Simulation summary

Compound & Space group & Method & Remark & Em (H_i, 3D, HSE06) [eV] \\
\hline
YNb3O9 & C2/c, No. 15 & a search for hops corrected in HSE06 (with a learned potential, which alone relaxed some or all structures) & here with no correction for the supercell's size & 0.707 \\
RbUO3 & Pm-3m, No. 221 & a search for hops corrected in HSE06 (with a learned potential, which alone relaxed some or all structures) & here with no correction for the supercell's size & 0.623 \\
lithium niobate-type magnesium titanate & - & a search for hops corrected in HSE06 (with a learned potential, which alone relaxed some or all structures) & - & 0.678 \\
perovskite gadolinium orthogallate & - & a search for hops corrected in HSE06 (with a learned potential, which alone relaxed some or all structures) & - & 0.565 \\